First-principles data

According to TASK on r2SCAN geometries, GaP (F-43m) with In on 3.12% of the Ga sites (7.7×10²⁰ cm⁻³) (periodic array of neutral dopants, at the undoped r2SCAN lattice, no spin-orbit coupling) (remark: not checked against measurements) has a L-valley energy relative to the conduction band minimum in the undoped host of 0.232 eV, a conduction valley shift (E_L − E_c)_doped − (E_L − E_c)_undoped of 0.009 eV, an E_c(Γ) − E_CBM in the undoped host of 0.797 eV and a change in Γ-valley energy upon doping, measured from the conduction band edge of 0.034 eV.
At the TASK on r2SCAN geometries level, GaP (F-43m) with Se on 3.12% of the P sites (7.7×10²⁰ cm⁻³) (periodic array of neutral dopants, at the undoped r2SCAN lattice, no spin-orbit coupling) (remark: not checked against measurements) shows a L-valley energy relative to the conduction band minimum in the undoped host of 0.232 eV, a conduction valley shift (E_L − E_c)_doped − (E_L − E_c)_undoped of 0.042 eV, an E_c(Γ) − E_CBM in the undoped host of 0.797 eV and a change in Γ-valley energy upon doping, measured from the conduction band edge of -0.018 eV.
At the r2SCAN level, bulk SiGe (F-43m) in which 1.56% of the germanium sites are occupied by manganese (impurity density 3.7×10²⁰ cm⁻³) (chemically ordered alloy, periodic neutral impurities, r2SCAN lattice of the undoped host, spin-orbit coupling neglected) (remark: not checked against measurements; its carriers are neither clearly free nor bound) shows a L-valley energy relative to the conduction band minimum in the undoped host of 0.421 eV and a conduction valley shift (E_L − E_c)_doped − (E_L − E_c)_undoped of 0.019 eV.
According to r2SCAN, bulk ZnTe (F-43m) in which 1.56% of the tellurium sites are occupied by phosphorus (impurity density 2.8×10²⁰ cm⁻³) (without spin-orbit coupling, r2SCAN+rVV10 cell size and shape kept as before doping, periodically spaced neutral dopants) (remark: not checked against measurements) has a L-valley energy relative to the conduction band minimum in the undoped host of 0.355 eV and a conduction valley shift (E_L − E_c)_doped − (E_L − E_c)_undoped of 0.009 eV.
According to TASK on r2SCAN geometries, GaSb (F-43m) with Se on 3.12% of the Sb sites (5.5×10²⁰ cm⁻³) (periodic array of neutral dopants, at the undoped r2SCAN+rVV10 lattice, no spin-orbit coupling) (remark: not checked against measurements) has a L-valley energy relative to the conduction band minimum in the undoped host of 0.225 eV, a conduction valley shift (E_L − E_c)_doped − (E_L − E_c)_undoped of 0.061 eV, an energy separation of the Δ valley at 0.81 ΓX from the conduction band edge in the undoped material of 0.684 eV and a doping-induced shift of the conduction band valley at 0.81 of the way from Γ to X relative to the band edge of 0.109 eV.